Simulation summary

BEEF-vdW gives a neutral zinc-site vacancy (V$_{\mathrm{Zn}}$) in Ca$_{2}$Rh$_{3}$Zn in R-3m (24-atom cell, from the pure elements) (remark: doubtful: it includes the strain energy of another functional's geometry) a defect formation energy of 2.0 eV.

PET-OMat-S (machine-learned potential) predicts that a neutral Li-on-Ru antisite in Li2MgRuO4 in P2/m (32-atom cell, from the pure elements) has a defect formation energy of -1.4 eV.

HSE06 gives a neutral gallium-site vacancy (V$_{\mathrm{Ga}}$) in Mg$_{7}$In$_{2}$Ga in P3m1 (70-atom cell, from the pure elements) (remark: doubtful: it includes the strain energy of another functional's geometry) a defect formation energy of 1.0 eV.

WC predicts that a neutral N interstitial in Hf3Zr3Ti2N8 in Cm (48-atom cell, from the pure elements) (remark: doubtful: it includes the strain energy of another functional's geometry) has a defect formation energy of 2.4 eV.

MACE-MPA-0+D3(BJ) (machine-learned potential) gives a neutral phosphorus-site vacancy (V$_{\mathrm{P}}$) (next to 3 B) in Ga$_{2}$B$_{3}$P$_{5}$ in Imm2 (30-atom cell, from the pure elements) a defect formation energy of 1.9 eV.

PBEsol predicts that a neutral palladium antisite on the sulfur site (Pd$_{\mathrm{S}}$) in Pd$_{6}$S in P-31c (42-atom cell, Pd-rich) has a defect formation energy of 3.4 eV.

MACE-MPA-0 (machine-learned potential) predicts that a neutral palladium antisite on the yttrium site (Pd$_{\mathrm{Y}}$) in YPdSn in P31m (27-atom cell, from the pure elements) has a defect formation energy of 2.2 eV.

HSE06 gives a neutral platinum-site vacancy (V$_{\mathrm{Pt}}$) (next to 10 Mo and 2 W) in WMo$_{8}$Pt$_{3}$ in P2/m (24-atom cell, from the pure elements) (remark: doubtful: it includes the strain energy of another functional's geometry) a defect formation energy of 4.6 eV.

HSE06 gives a neutral Se-on-Si antisite in a sheet of SiSbSe3 (30-atom cell, from the pure elements) (remark: doubtful: it includes the strain energy of another functional's geometry) a defect formation energy of 2.1 eV.

r2SCAN predicts that a neutral antimony-site vacancy (V$_{\mathrm{Sb}}$) in Zr$_{5}$Sb$_{3}$S in P-31m (54-atom cell, from the pure elements) has a defect formation energy of 3.2 eV.

mBEEF gives a neutral boron interstitial defect (B$_{\mathrm{i}}$) in Pt$_{3}$Cu$_{4}$ in R3 (28-atom cell, Pt-rich) (remark: doubtful: it includes the strain energy of another functional's geometry) a defect formation energy of 0.2 eV.

r2SCAN gives a neutral germanium-site vacancy (V$_{\mathrm{Ge}}$) (next to 1 Si and 3 Sn) in GeSiCSn in Pm (32-atom cell, from the pure elements) a defect formation energy of -0.1 eV.

SevenNet-l3i5 (machine-learned potential) gives a neutral gold antisite on the antimony site (Au$_{\mathrm{Sb}}$) (10-fold site) in Au$_{7}$Sb$_{3}$ in P-1 (30-atom cell, Au-rich) a defect formation energy of 0.1 eV.

r2SCAN gives a neutral Te vacancy (site 3 of 4) in Ge8S3SeTe4 in P1 (32-atom cell, from the pure elements) (remark: doubtful: it includes the strain energy of another functional's geometry) a defect formation energy of 1.5 eV.

MS2 gives a neutral zirconium antisite on the niobium site (Zr$_{\mathrm{Nb}}$) (site 1 of 2) in ZrNb$_{3}$C$_{4}$ in R-3m (32-atom cell, from the pure elements) (remark: doubtful: it includes the strain energy of another functional's geometry) a defect formation energy of -0.7 eV.

r2SCAN gives a neutral hydrogen-site vacancy (V$_{\mathrm{H}}$) in Sr$_{4}$N$_{2}$HBr in R-3m (32-atom cell, from the pure elements) a defect formation energy of 1.2 eV.